DFT results

| formula | space group | case | method | remark | result |
|---|---|---|---|---|---|
| reaction MoCp(CO)2(NO)* → Mo(CO)2(NO)* + (Cp)* on Mo(321) precovered with 10.8 H per nm² | - | 1.67 nm² of surface per periodic cell | rev-vdW-DF2 | this method missed its lab check on clean surfaces' barriers; an adsorbed state may be short-lived; the barrier may be far too high, as the path may not begin at the reactant's lowest pose; only an estimate, as no saddle converged | forward barrier Ea,fwd, referenced to the adsorbed reactant 2.76 eV |
| HfSiO4 | I41/amd | Sc on Si's site | r²SCAN | the spin is unsure | N_unpaired (q = +2) 1; N_unpaired (q = +1) 0.0; N_unpaired (q = -1) 0.0 |
| an α-In2Se3-type monolayer of Ga2SeTe2 (Se-Ga-Te-Ga-Te from the bottom) | - | the polar form is the one with its fourfold metal below, in a form with sixfold metals and the middle anion off-centre, on its own relaxed lattice | LDA | not checked against measurements; rough, as the gap is nearly or fully closed; the gap closes away from the polar form, so it's sensitive to the k-mesh | E − E_polar 43.24 meV per 5-atom cell |
| O vacancy near the interface of SiO2 on the polar faces of Al0.25Ga0.75N | - | 1.4 Å into the a-SiO2 layer from interface 1 with the (0001) metal face of Al0.25Ga0.75N, bonded to 1 Ga and 2 Si | HSE06 | one site in one model; includes a wider rearrangement of the stack; not converged with the cell's size; this method missed its lab check | (0/-2) charge transition level above the VBM of amorphous SiO2 4.35 eV; (0/-2) charge transition level below the CBM of amorphous SiO2 3.12 eV |
| amorphous indium-zinc oxide (1:2 In:Zn) | - | In atom (bonded to 5 O at 2.11 to 2.17 Å), sample 3, generated by quenching, no defect introduced | r²SCAN | such values missed their lab check, which had only other elements; a learned potential made the glass | ¹¹⁵In quadrupolar coupling constant C_Q 213 MHz; EFG asymmetry parameter η 0.52 |
| bare α-quartz SiO2(0001), closed by siloxane bridges | - | reaction Hf(NEtMe)4 → Hf(NEtMe)3* + NEtMe* (dissociative adsorption), cell cross-section 1.44 nm² parallel to the surface | rev-vdW-DF2//r²SCAN+rVV10 | r2SCAN+rVV10 missed its lab check on barriers; another bond may react more easily; may be largely strain | barrier for the reverse reaction 0.03 eV |
| the second intermediate in the aqueous cleavage of the Si-O bond of SiF3-OAl(OH)3⁻ (a cluster model of a silicate of Al) by HF | - | 3 further explicit waters, etchant at 1 mol/L, associative path; at this point: adduct | ωB97M-V/SMD//B3LYP-D4 | - | Si–O(leaving group) Wiberg bond index 0.60; IAO partial charge of the central Si 2.07 e; q_IAO(leaving O) -0.88 e |
| 4H-SiC(0001) with 1 ML OH (one per top Si atom) | - | reaction O-H* + Ti(NMe2)4 → O-Ti(NMe2)3* + HNMe2 (first ligand exchange), cell cross-section 0.98 nm² parallel to the surface | transition-state theory on ωB97M-V//r²SCAN+rVV10 | r2SCAN+rVV10 missed its lab check on barriers; on the hexagonally stacked one of this polytype's two terraces | log₁₀ of the first-order rate constant for reaction from the adsorbed state, in s⁻¹, at 100 °C 9.1; log₁₀ of the first-order rate constant for reaction from the adsorbed state, in s⁻¹, at 200 °C 9.8; log₁₀ of the first-order rate constant for reaction from the adsorbed state, in s⁻¹, at 300 °C 10.2; log₁₀ of the first-order rate constant for reaction from the adsorbed state, in s⁻¹, at 400 °C 10.5 |
| interstitial-type O defect near the boundary of non-crystalline Al2O3 on non-crystalline In3GaZn2O8 | - | in a-In3GaZn2O8, 2.8 Å from interface 1, bonded to 1 In, 1 O and 1 Zn for q = +2, to 1 Al, 2 In and 1 Zn for q = -2 | HISS | one site in one model; the glass itself may hold the carrier; not converged with the cell's size; the same calculation in HSE06 missed its lab check | (+2/+1) charge transition level above the VBM of amorphous In3GaZn2O8 0.31 eV |
| gas-phase abstraction Al(CH3CH(CH3)O)(CH3)2 + NH2 → Al(CH3CH(CH3)O)(CH2)(CH3) + NH3 | - | - | ωB97X-D3(BJ) | - | d(C-H) for the reacting bond of reactant 1 1.10 Å; Mayer bond order of the reacting C-H bond in the first reactant 0.93; q(Al) (Hirshfeld, reactant 1) 0.61 e; first-reactant Hirshfeld net charge on the reacting C -0.31 e |
| AlN:Y (8.33 cat%), layered hexagonal structure with the layers fixed flat | - | wz (0001) in-plane lattice, ε∥ = -1%, 1 SQS, Al44Y4N48 | r²SCAN+rVV10 | not checked against measurements | a lattice parameter 3.135 Å; cell length c 4.587 Å |
| amorphous In-Ga-Zn-O (In:Ga:Zn = 3:2:1) | - | O atom (bonded to 3 In and 1 Ga; 2.79 Å from the defect) at an O vacancy holding one H (charge +1; as H on metal; the missing O was bonded to 1 In, 1 Ga and 1 Zn; nearest metals Ga at 1.7 Å, In at 2.0 Å, Zn at 3.2 Å, Ga at 3.2 Å and In at 3.7 Å) | r²SCAN | not checked against measurements; a learned potential made the glass; includes a lasting rearrangement of the glass; without the cell's charged background, about 0.2 eV higher per unit of positive charge; with the core hole its sign may differ | O 1s XPS binding energy shift (initial-state approximation) referenced to the mean of all O sites in the defect-free film 0.14 eV; initial-state O 1s core-level shift (CLS) from the same atom's binding energy in the pristine structure -0.41 eV |
| hydroxylated α-Al2O3(0001) surface with 15.3 bridging OH groups per nm² | - | In atom (bonded to 6 O, and to O of the surface) of intact adsorbed In(acac)3, coverage 0.73 × 10¹⁴ cm⁻² | r²SCAN ΔSCF on r²SCAN+rVV10 geometries | its lab check passed, but had no case like this; its calibration, in a metal, may not carry over | EB(In 3d5/2) (adsorbate-free surface E_vac = 0, calibrated to one experimental line) 449.52 eV |
| Rh(CH2CHCH2)(CO)2* → Rh(CH2CHCH)(CO)2* + H* on Rh(211) precovered with 7.5 CO/nm² | - | 1.07 nm² of surface per periodic cell | harmonic transition-state theory on r²SCAN+rVV10//rev-vdW-DF2 | the same calculation in rev-vdW-DF2 missed its lab check on clean surfaces' barriers; the barrier may be too high, as the path starts above the reactants' lowest state; the layer rearranges into a higher form than its reference, and a lower one may exist; the slab's lower magnetic state isn't used; may be too fast, as any rise to the separated fragments isn't counted | log10 of the probability of reaction per impinging gas molecule at 300 °C, provided the layer does not block it 0.0 |
| interstitial H near the nitrided SiO2/4H-SiC(11-20) interface | - | 2.3 Å into the amorphous SiO2 from interface 1, bonded to 1 N at charge +1, bonded to 1 Si at charge -1, Fermi level at the VBM of 4H-SiC, against H2 molecules | r²SCAN | one site in one model; its depth differs with its charge; not checked against measurements | defect formation energy in charge state +1 -0.93 eV; defect formation energy in charge state -1 3.57 eV |
| pristine (-111) facet of m-ZrO2 | - | surface Zr atom (bonded to 6 O, and to Cl of the adsorbate; 1.1 Å below the adsorbate-free surface's top heavy atom; one of 2 alike) beside intact adsorbed AlCl3, coverage 0.75 × 10¹⁴ cm⁻² | PBEsol ΔSCF on r²SCAN+rVV10 geometries | its lab check passed, but had no case like this; its calibration, in a metal, may not carry over; at best metastable, as a reacted form is lower; less sure for a transition metal in a compound | EB(Zr 3d5/2) (adsorbate-free surface E_vac = 0, calibrated to one experimental line) 186.55 eV |
| fluorinated (001) surface of monoclinic HfO2, 7.6 bridging F per nm², with 0.9 O per nm² subsequently replaced by 2 F each | - | recoil ejection of HfF3 from the surface, HfF3 incl. shared ligands, outward surface-normal kick, 4 Hf-O, 3 F-Hf surface bonds, Hf 2.30 Å below the top atom, 1.06 nm² cell, 0 K | r²SCAN | not checked against measurements | unrelaxed removal energy of neutral HfF3 (all atoms fixed) 15.99 eV |
| ordered Hf0.5Zr0.5O2 | Pc | La incorporated on the Zr sublattice complexed with the O vacancy, O position, neighbour shell 1 Hf + 2 Zr averaging 2.11 Å, spin moment 1 μB at q = 0, 0 μB at q = -1 | HSE06 | such barriers missed their lab check, and real ones can be far lower | classical electron capture barrier at charge 0 from the configuration coordinate diagram 0.02 eV; Marcus barrier for electron capture in charge state 0 0.02 eV |
| bare anatase TiO2(101) | - | Si atom (bonded to 2 H and 2 I) of intact adsorbed SiH2I2, coverage 0.86 per nm² | PBEsol ΔSCF on r²SCAN+rVV10 geometries | not checked against measurements; at best metastable, as a reacted form is lower | EB(Si 2p3/2) − EB(Si 2p3/2, Si bonded to 2 H and 2 I in SiH2I2 gas) -0.56 eV |
| Si3N4(10-10) (β phase, NH2: 4.5 nm⁻², NH: 4.5 nm⁻²) | - | surface N atom (bonded to 2 H and Si, and to Al of the adsorbate; donating 2 H bonds to N; 0.1 Å above the adsorbate-free surface's top heavy atom) beside intact adsorbed AlMe3, coverage 0.76 × 10¹⁴ cm⁻² | HSE06 ΔSCF on r²SCAN+rVV10 geometries | its lab check passed, but had no case like this | EB(N 1s) (adsorbate-free surface E_vac = 0, calibrated to one experimental line) 402.83 eV; N 1s CLS relative to the substrate component 1.43 eV |
| the reaction SiF4* → SiF3* + F* on Co/Si-terminated CoSi2(110) | - | - | optB88-vdW//rev-vdW-DF2 | the same calculation in rev-vdW-DF2 missed its lab check | forward barrier Ea,fwd, referenced to the adsorbed reactant 0.91 eV; transition-state energy referenced to the vapour-phase reactant 0.62 eV |
| anatase-type TiO2 with 4 substitutional V and 1 vacancy, all on the Ti sublattice, per 12-formula-unit cell | - | stress-free P1 structure, lowest-energy arrangement identified, parent anatase axes, a ≤ b | GGA-PBEsol | the same calculation in PBEsol on the r2SCAN+rVV10 structure missed its lab check | optical relative permittivity parallel to a 6.92; ion-clamped dielectric constant along b 6.75; ε∞ (E ∥ c) 6.30 |
| α-Ga2O3 (R-3c) with Ta on 1.56% of the Ga sites (6.5×10²⁰ cm⁻³) | - | periodic array of neutral dopants, at the undoped r2SCAN lattice, site symmetry 1, no spin-orbit coupling | LAK on r²SCAN geometries | not checked against measurements; another form is close in energy, and other methods may prefer it | carrier group velocity at the Fermi surface divided by that of the pristine host band, corrected for the array's zone folding 0.98; spectral weight of the unfolded band at the Fermi surface 98 %; Ta band character at EF 0.8 %; pre-doping band weight on the replaced atom at EF 0.9 % |
| ZrSiO4 | I41/amd | N on O's site next to Y on Zr's site, charge 0, spin 1, about Cs symmetry, nucleus: Zr with 7 O at 2.06 to 2.30 Å and 1 N at 2.26 Å, 2.26 Å from the atom with the most spin | DD-PBE0 on HSE06 geometries | the isotropic part lacks core polarization | anisotropic component (A∥ − A_iso)/2 of the ⁹¹Zr hyperfine tensor 0.51 MHz |
| amorphous indium-gallium oxide (1:2 In:Ga) | - | In atom (bonded to 6 O at 2.08 to 2.48 Å), sample 4, generated by quenching, no defect introduced | r²SCAN | such values missed their lab check, which had only other elements; a learned potential made the glass | ¹¹⁵In quadrupolar coupling constant C_Q 204 MHz; EFG asymmetry parameter η 0.89 |
| H-terminated Ge(111) with one H per top-layer Ge atom | - | etch step (*Ge)3GeBr + HCl(g) → (*Ge)2GeBrCl + *GeH (HCl breaking the Ge-Ge back bond), simulation cell with a 1.25 nm² cross-section parallel to the surface | transition-state theory on HSE06-D3(BJ)//r²SCAN+rVV10 with a ωB97M-V cluster correction | r2SCAN+rVV10 missed its lab check on barriers | log10 of the reaction rate per free site (s⁻¹) from the gas at 1 Torr and 25 °C -31.9; log10 of the reaction rate per free site (s⁻¹) from the gas at 1 Torr and 250 °C -17.0; log10 of the reaction rate per free site (s⁻¹) from the gas at 1 Torr and 600 °C -8.9; log10 of the first-order rate constant in s⁻¹ for reaction of the adsorbed reactant at 25 °C -25.9; log10 of the first-order rate constant in s⁻¹ for reaction of the adsorbed reactant at 250 °C -9.7 |
| amorphous indium-zinc oxide (5:1 In:Zn) | - | O atom (bonded to 4 In; 3.43 Å from the defect) at an O vacancy with one H 3.4 Å away (charge -1; as H on metal; the missing O was bonded to 3 In and 1 Zn; the metals nearest to the vacant site are In at 1.7 Å, In at 2.0 Å, In at 2.4 Å, In at 2.5 Å and Zn at 3.7 Å) | r²SCAN | such values missed their lab check; a learned potential made the glass; the structure isn't a minimum in HSE06; it may ionize in a larger cell; metals trap two of the electrons, and in HSE06 such forms are almost never as stable as charge +1 | C_Q(¹⁷O) 0.88 MHz; EFG asymmetry parameter η 0.87 |
| the reaction N2H4* → NH2NH* + H* on Ru(10-15) precovered with 1.2 dmbd per nm² | - | 1.69 nm² cell, dmbd: 2,3-dimethylbutadiene | harmonic transition-state theory on RPBE//rev-vdW-DF2 | - | log10(kf/s⁻¹) at 200 °C 7.4; log10(kf/s⁻¹) at 300 °C 8.4; log10(kf/s⁻¹) at 400 °C 9.1; common logarithm of the rate constant of the back reaction in s⁻¹ per site, at 300 °C and unit coverages 4.0 |
| HCl-adsorbed Cu2O(111) (surface density 9.7 HCl nm⁻², no preadsorbed species) | - | simulation cell with a 1.24 nm² cross-section parallel to the surface | r²SCAN+rVV10 | a rebuilt layer, which a real surface needn't reach | average Bader charge before modification on lifted surface O bonded to 2 added H -1.08 e; post-modification mean Bader charge, lifted surface O bonded to 2 added H -1.20 e |
| hydroxylated wurtzite ZnO(0001), with 5.6 bridging OH per nm² | - | surface Zn atom (bonded to 3 O, and to O of the adsorbate; 1.3 Å below the adsorbate-free surface's top heavy atom) beside adsorbed atomic O, coverage 0.92 per nm² | r²SCAN ΔSCF on r²SCAN+rVV10 geometries | the slab has an unscreened polarization field; the slab's own field lowers the top's lines by roughly 0.2 eV against the substrate's; its calibration, in a metal, may not carry over; a bond of the surface opens | EB(Zn 2p3/2) (adsorbate-free surface E_vac = 0, calibrated to one experimental line) 1024.48 eV |
| ZB InP | - | O incorporated on the P sublattice complexed with an interstitial H atom, charge +1, spin 1/2, about C3v symmetry, nucleus: P with 4 In at 2.55 to 2.59 Å, 4.11 Å from the atom with the most spin, mean of 6 alike | PBEsol on HSE06 geometries | this charge is never the stable one; the isotropic part lacks core polarization; in a test radical the isotropic part was over 25% off the all-electron value | ³¹P isotropic hyperfine interaction a_iso 3.54 MHz; axial hyperfine parameter b of phosphorus-31 (with A∥ = a + 2b) 3.48 MHz |
| surface step NH3* + O* → NH2* + OH* on the Si/Ti-terminated (131) surface of C54 TiSi2, indexed with a < b < c | - | - | rev-vdW-DF2 | this method missed its lab check | reaction barrier referenced to the separately adsorbed reactants 1.24 eV |